Calculated properties

1. gaseous Cu(acac)(PH3), name: (acetylacetonato)(phosphine)copper: G0W0@ωB97X-D3(BJ)//ωB97X-D3(BJ) (remark: not checked against measurements) binding energy of occupied level 19, counted from the highest, with levels of like energy grouped 18.7 eV, binding energy of occupied level 20, counted from the highest, with levels of like energy grouped 21.9 eV, binding energy of occupied level 21, counted from the highest, with levels of like energy grouped 22.0 eV, binding energy of occupied level 22, counted from the highest, with levels of like energy grouped 23.4 eV, binding energy of occupied level 23, counted from the highest, with levels of like energy grouped 24.0 eV, binding energy of occupied level 24, counted from the highest, with levels of like energy grouped 30.7 eV
2. gaseous SiH2(OSiMe3), name: dihydrido(trimethylsiloxo)silicon: G0W0@ωB97X-D3(BJ)//ωB97X-D3(BJ) (remark: not checked against measurements) binding energy of occupied level 19, counted from the highest, with levels of like energy grouped 30.5 eV
3. gaseous Cr(OAc)3, name: tris(acetato)chromium: G0W0@ωB97X-D3(BJ)//ωB97X-D3(BJ) (remark: not checked against measurements) binding energy of occupied level 19, counted from the highest, with levels of like energy grouped 24.4 eV, binding energy of occupied level 20, counted from the highest, with levels of like energy grouped 30.4 eV, binding energy of occupied level 21, counted from the highest, with levels of like energy grouped 33.6 eV
4. gaseous Co(PF3)2, name: bis(trifluorophosphine)cobalt: G0W0@ωB97X-D3(BJ)//ωB97X-D3(BJ) (remark: not checked against measurements) binding energy of occupied level 19, counted from the highest, with levels of like energy grouped 38.2 eV, binding energy of occupied level 20, counted from the highest, with levels of like energy grouped 39.7 eV
5. gaseous Ni(CO)3(thf), name: tricarbonyl(tetrahydrofuran)nickel: G0W0@ωB97X-D3(BJ)//ωB97X-D3(BJ) (remark: not checked against measurements) binding energy of occupied level 19, counted from the highest, with levels of like energy grouped 20.6 eV, binding energy of occupied level 20, counted from the highest, with levels of like energy grouped 24.3 eV, binding energy of occupied level 21, counted from the highest, with levels of like energy grouped 25.4 eV, binding energy of occupied level 22, counted from the highest, with levels of like energy grouped 32.6 eV, binding energy of occupied level 23, counted from the highest, with levels of like energy grouped 34.4 eV
6. gaseous Ti(tBu)(OMe)3, name: (tert-butyl)trimethoxotitanium: G0W0@ωB97X-D3(BJ)//ωB97X-D3(BJ) (remark: not checked against measurements) binding energy of occupied level 19, counted from the highest, with levels of like energy grouped 24.6 eV, binding energy of occupied level 20, counted from the highest, with levels of like energy grouped 30.0 eV
7. gaseous MoCp2Me2, name: bis(cyclopentadienyl)dimethylmolybdenum: G0W0@ωB97X-D3(BJ)//ωB97X-D3(BJ) (remark: not checked against measurements) binding energy of occupied level 19, counted from the highest, with levels of like energy grouped 27.0 eV
8. gaseous AsH(NEt2)2, name: bis(diethylamino)arsine: G0W0@ωB97X-D3(BJ)//ωB97X-D3(BJ) (remark: not checked against measurements) binding energy of occupied level 19, counted from the highest, with levels of like energy grouped 20.1 eV, binding energy of occupied level 20, counted from the highest, with levels of like energy grouped 20.8 eV, binding energy of occupied level 21, counted from the highest, with levels of like energy grouped 22.9 eV, binding energy of occupied level 22, counted from the highest, with levels of like energy grouped 23.3 eV, binding energy of occupied level 23, counted from the highest, with levels of like energy grouped 24.2 eV, binding energy of occupied level 24, counted from the highest, with levels of like energy grouped 27.5 eV
9. gaseous TiCl3(NEtMe), name: trichloro(ethylmethylamido)titanium: G0W0@ωB97X-D3(BJ)//ωB97X-D3(BJ) (remark: not checked against measurements) binding energy of occupied level 19, counted from the highest, with levels of like energy grouped 28.3 eV
10. gaseous GeF(dmamp), name: (1-dimethylamino-2-methyl-2-propoxo)fluorogermanium: G0W0@ωB97X-D3(BJ)//ωB97X-D3(BJ) binding energy of occupied level 19, counted from the highest, with levels of like energy grouped 16.9 eV, binding energy of occupied level 20, counted from the highest, with levels of like energy grouped 17.9 eV, binding energy of occupied level 21, counted from the highest, with levels of like energy grouped 18.5 eV
11. gaseous GeCl2(OiPr), name: dichloro(isopropoxo)germanium: G0W0@ωB97X-D3(BJ)//ωB97X-D3(BJ) (remark: not checked against measurements) binding energy of occupied level 19, counted from the highest, with levels of like energy grouped 15.8 eV, binding energy of occupied level 20, counted from the highest, with levels of like energy grouped 16.2 eV, binding energy of occupied level 21, counted from the highest, with levels of like energy grouped 18.0 eV, binding energy of occupied level 22, counted from the highest, with levels of like energy grouped 19.9 eV, binding energy of occupied level 23, counted from the highest, with levels of like energy grouped 22.9 eV, binding energy of occupied level 24, counted from the highest, with levels of like energy grouped 24.9 eV
12. gaseous SiF(NMe2)2, name: bis(dimethylamido)fluorosilicon: G0W0@ωB97X-D3(BJ)//ωB97X-D3(BJ) (remark: not checked against measurements) binding energy of occupied level 19, counted from the highest, with levels of like energy grouped 20.5 eV, binding energy of occupied level 20, counted from the highest, with levels of like energy grouped 21.1 eV, binding energy of occupied level 21, counted from the highest, with levels of like energy grouped 23.1 eV, binding energy of occupied level 22, counted from the highest, with levels of like energy grouped 27.9 eV, binding energy of occupied level 23, counted from the highest, with levels of like energy grouped 36.2 eV